1. Ir₄LaCsGe₄(001) slab (No. 129): DFT-PBEsol E_surf 0.31 J m-2
2. AuIn (P63/mmc): DFT (r2SCAN) volume 22.3 Å³ per atom
3. GeOs₄Te₇(10-11) slab (No. 146), slab: large: learned potential, on a structure that it relaxed and DFT didn't machine-learning force field (MLFF) adsorption energy ΔE_ads of H at a geometry relaxed only with the MLFF -0.38 eV, machine-learning force field (MLFF) adsorption energy ΔE_ads of O at a geometry relaxed only with the MLFF 0.94 eV, hydrogen adsorption energy minus oxygen adsorption energy from a machine-learning force field (MLFF), on an MLFF-optimised structure not optimised by DFT -1.32 eV
4. Bi₂O₃ (No. 198): DFT (r2SCAN) calculated smallest direct band-gap energy Eg,dir 2.36 eV [measured: Bi2O3 (β, tetragonal, P-421c): band gap = 2.58 eV]
5. Sc₂O₃ (No. 12): r2SCAN+rVV10 formation enthalpy -3.83 eV/atom [measured: Sc2O3 (Ia-3): formation enthalpy = -1908.7 kJ/mol (298 K)]
6. HfMg₂O₄ (No. 139): hybrid DFT (HSE06) calculated smallest direct band-gap energy Eg,dir 5.98 eV, crystal density 6.10 g/cm³, energy relative to the most stable decomposition products 134 meV atom⁻¹
7. Cd10P2O4S9F4 (P1): r2SCAN+rVV10 crystal density 4.55 g/cm³, energy relative to the most stable decomposition products 35 meV atom⁻¹, cohesive energy Ec 3.58 eV/atom
8. Ni3InN (Pm-3m), (111) surface, slab: large: RPBE RPBE-calculated hydrogen adsorption energy ΔE_H* -1.15 eV
9. MgZnSn2As4 (I-4), (101) surface: r2SCAN+rVV10 (remark: may be polar) E_surf 0.92 J m-2
10. Mn₁₅Ge₅C₄ (No. 83): DFT (r2SCAN) max. atomic moment 3.85 μB, net magnetization 0.13 T, magnitude of the spin polarisation P at the Fermi energy 6 %, magnetic energy difference ΔE = E_other − EFM (lowest-energy other order) -81 meV per magnetic atom
11. RhCu₂SiTe₄ (No. 121): hybrid DFT (HSE06) (remark: the magnetic order is undecided) magnetic moment per atom 0.00 μB per atom
12. TiGaGdO₅ (No. 55): r2SCAN+U crystal density 6.37 g/cm³, energy relative to the most stable decomposition products -4 meV atom⁻¹
13. SnLa₂O (No. 129): DFT (r2SCAN) crystal density 6.42 g/cm³, energy relative to the most stable decomposition products -6 meV atom⁻¹, cohesive energy Ec 5.57 eV/atom, density of states at the Fermi level 0.28 per eV per atom
14. orthorhombic GeS (No. 62): r2SCAN+rVV10 crystal density 4.12 g/cm³, energy relative to the most stable decomposition products 20 meV atom⁻¹, cohesive energy Ec 3.85 eV/atom [measured: density = 4.2 g/cm³ (orthorhombic, B16 type), cohesive energy = 715 kJ/mol (heats of formation)]
15. Zr₉Na₂O₆N₆ (No. 12): DFT (r2SCAN) formation enthalpy -2.42 eV/atom
16. CuP15 (P21): HSEsol crystal density 2.42 g/cm³, energy relative to the most stable decomposition products 18 meV atom⁻¹
17. Sn₂₄Pb₂Cu₂₇Sb₄ (No. 166): DFT (r2SCAN) formation enthalpy 0.02 eV/atom
18. MoVBiO₇(001) slab (No. 2): r2SCAN+rVV10 ionization potential (semilocal DFT) 8.83 eV, electron affinity (semilocal DFT) 6.90 eV
19. BiTi₂ (No. 139), no spin: r2SCAN+rVV10 calculated Eg 0.00 eV
20. BeSiN₂ (No. 29): hybrid DFT (HSE06) calculated smallest direct band-gap energy Eg,dir 5.76 eV, crystal density 3.27 g/cm³, energy relative to the most stable decomposition products -129 meV atom⁻¹ [measured: BeSiN2 (wurtzite, P63mc): density = 3.24 g/cm³ (calculated from lattice parameters, X-ray)]
21. Mg4CdS5 (I-4m2): hybrid DFT (HSE06) calculated smallest direct band-gap energy Eg,dir 3.74 eV, calculated E_gap with SO coupling 3.71 eV
22. As₁₇H₁₇S₂₃ (No. 1): r2SCAN+rVV10 formation enthalpy -0.14 eV/atom
23. PbAl₃Au₂ (No. 166): DFT (r2SCAN) volume 21.0 Å³ per atom
24. Be₄TeSe₃ (No. 121), As at the Se position: r2SCAN, against HSE06's band edges EA − EV 1.12 eV, min(ET − EV, EC − ET) for the deepest defect level 1.12 eV, acceptor-related emission peak energy 1.57 eV, classical capture barrier height in the configuration coordinate diagram 1.48 eV
25. NiAs-type VP (P63/mmc): r2SCAN+rVV10 crystal density 4.91 g/cm³, energy relative to the most stable decomposition products -59 meV atom⁻¹, cohesive energy Ec 5.17 eV/atom, density of states at the Fermi level 0.38 per eV per atom [measured: density = 4.993 g/cm³ (X-ray)]
26. Y2Se3 (R-3m): an optimally tuned hybrid with spin-orbit coupling calculated Eg 2.96 eV
27. NbHf₃Si₆As₂ (No. 12): DFT (r2SCAN) formation enthalpy -0.63 eV/atom
28. Ir6BeGa4Al (P21), (10-1) surface: DFT (r2SCAN) E_surf 2.03 J m-2
29. Co3PtN (Cmcm): DFT (r2SCAN) magnetic moment per atom 0.00 μB per atom
30. Ni₂GeSe (No. 51): r2SCAN+rVV10 (remark: the magnetic order is undecided) magnetic moment per atom 0.00 μB per atom
31. CuNdLiNaOSeS (No. 59): r2SCAN+rVV10 volume 17.5 Å³ per atom
32. BaLi₂GeTe₄ (No. 121): r2SCAN+rVV10 magnetic moment per atom 0.00 μB per atom